Computed values

triclinic Cu$_{3}$Ge$_{4}$O$_{12}$H$_{2}$ (P$\bar{1}$, No. 2)
functional: r2SCAN+U+rVV10
remark: the magnetic order is undecided
largest atomic moment: 0.75 μB
magnetisation: 0.05 T
lead of parallel spins over the best other order: -5 meV per magnetic atom

triclinic Ni$_{7}$Ga$_{2}$O$_{10}$ (nickel gallium oxide) (P1, No. 1)
functional: r2SCAN+U
largest atomic moment: 1.68 μB
magnetisation: 0.00 T
lead of parallel spins over the best other order: -71 meV per magnetic atom

orthorhombic Ba$_{3}$IrC (barium iridium carbide) (Pmmm, No. 47)
functional: r2SCAN meta-GGA
remark: the magnetic order is undecided
largest atomic moment: 0.12 μB
magnetisation: 0.06 T
size of the spin polarisation at Fermi level: 1 %

tetragonal intermetallic Co$_{5}$Pt$_{4}$ (I4/mmm, No. 139)
functional: r2SCAN meta-GGA
largest atomic moment: 2.17 μB
magnetisation: 1.15 T
size of the spin polarisation at Fermi level: 69 %
lead of parallel spins over the best other order: 96 meV per magnetic atom